{"compound": "Ag2Ni2AsO6", "space_group": "C2/m", "method": "r2SCAN+U", "field gradient Vzz (Ag) [×10²¹ V/m²]": -14.9, "field gradient's asymmetry (Ag)": 0.19, "field gradient Vzz (Ni) [×10²¹ V/m²]": 1.03, "field gradient's asymmetry (Ni)": 0.01, "quadrupole coupling size (Ni) [MHz]": 4.02, "highest NQR line (Ni) [MHz]": 2.01}
{"compound": "Zr6MnRu5", "space_group": "Immm", "method": "r2SCAN", "states at the Fermi level [per eV per atom]": 0.26}
{"compound": "LiCaHg", "space_group": "Cmcm", "method": "r2SCAN", "formation energy [eV/atom]": -0.4}
{"compound": "AgAu3", "space_group": "P63/mmc", "method": "r2SCAN", "resistivity times mean free path along worst axis [×10⁻¹⁶ Ω m²]": 11.1}